DFT results

| crystal | symmetry | case | experiment | theory | remark | valence band maximum below the vacuum level [eV] |
|---|---|---|---|---|---|---|
| Ag2Mo2O7 | P-1 | (010) surface | - | DFT (r2SCAN) | - | 7.25 |
| GaPrBa2S5(011) | Fmmm | - | - | DFT (r2SCAN) | 4f levels left out | 5.30 |
| BaPo | Fm-3m | (100) surface | - | r2SCAN+rVV10 | - | 4.39 |
| potassium tetraselenotungstate(001) | Pnma | - | - | r2SCAN+rVV10 | - | 4.90 |
| Pt2In2O7 | Fd-3m | (110) surface | - | DFT (r2SCAN) | - | 5.62 |
| chromous phosphate(011) | P21/c | - | - | r2SCAN+U | - | 4.61 |
| double perovskite Sc2MnNiO6(111) | - | - | - | r2SCAN+U | - | 6.34 |
| InMgCuTe3(110) | I-42d | - | - | DFT (r2SCAN) | - | 5.11 |
| ZnCu2O4(001) | I41/amd | - | - | r2SCAN+U+rVV10 | - | 6.61 |
| stannite CZGS(001) | - | - | - | DFT (r2SCAN) | - | 4.92 |
| PtNiGd2O6(11-3) | P21/c | - | - | DFT (r2SCAN) | - | 5.44 |
| Sr5BaO6(131) | C2/m | - | - | DFT (r2SCAN) | - | 3.56 |
| Mg4Nb2O9 | P-3c1 | (0001) surface | - | DFT (r2SCAN) | - | 5.70 |
| Zn5TeSe4 | I-4 | (120) surface | - | DFT (r2SCAN) | - | 5.82 |
| CaF2 | Fm-3m | (111) surface | CaF2 (Fm-3m): ionisation energy 11.96 eV (printed as work function, Fermi energy plus half the gap) | DFT (r2SCAN) | - | 8.51 |
| CsTaP2O8(001) | C2/m | - | - | DFT (r2SCAN) | - | 5.75 |
| InZnAgTe3(130) | C2221 | - | - | DFT (r2SCAN) | - | 5.34 |
| Ga2Mn3O8(100) | C2/m | - | - | r2SCAN+U+rVV10 | - | 5.99 |
| BiSbO4 | I41/a | (101) surface | - | DFT (r2SCAN) | - | 6.48 |
| CaGe2B2O8(1-10) | P-1 | - | - | r2SCAN+rVV10 | - | 6.57 |
| Cu4O3(100) | I41/amd | - | - | DFT (r2SCAN) | - | 5.47 |
| β-arsenic tritelluride(0001) | - | - | - | r2SCAN+rVV10 | - | 4.99 |
| SnBaNa2S4(100) | I-42m | - | - | DFT (r2SCAN) | - | 6.49 |
| Mg3TeSe2 | P-3m1 | (01-12) surface | - | r2SCAN+rVV10 | - | 4.59 |
| Sm2(CN2)3 | R-3c | (01-12) surface | - | DFT (r2SCAN) | 4f levels left out | 6.02 |
| TeSe2(0001) | R-3m | - | - | r2SCAN+D4 | - | 5.69 |
| Nb15Ba2O32(0001) | R-3 | - | - | DFT (r2SCAN) | - | 4.28 |
| rhombohedral lanthanum oxyfluoride(0001) | R-3m | - | - | DFT (r2SCAN) | - | 6.00 |
| zirconium molybdate(0001) | P-3m1 | - | - | r2SCAN+rVV10 | - | 9.16 |
| ZrHf3O8(11-2) | P-1 | - | - | DFT (r2SCAN) | - | 6.85 |
| TiSe5 | Cmcm | (010) surface | - | r2SCAN+rVV10 | - | 4.89 |
| Ga2Mg2BaN4(110) | P4/m | - | - | DFT (r2SCAN) | - | 2.28 |